Q: What does PBEsol give for the (101) facet of tetragonal PtAu4Cu5 in P4/mmm, #123 (film thickness 11.0 Å)?
A: The work function is 4.98 eV.

Q: What does HSE06 give for the (100) facet of α-TiPd (film thickness 13.6 Å)?
A: The work function is 4.03 eV.